{"compound": "AlB2N3", "space_group": "P63/mcm", "system": "sheet, 3 layers", "method": "DFT (r2SCAN)", "ionization potential [eV]": 5.5}
{"compound": "orthorhombic GeSiCSn(100) slab", "space_group": "Pmm2", "system": "film 5.4 angstroms in thickness", "method": "r²SCAN+SOC", "remark": "doubtful: it includes the strain energy of another functional's geometry", "surface energy [J/m2]": 0.9}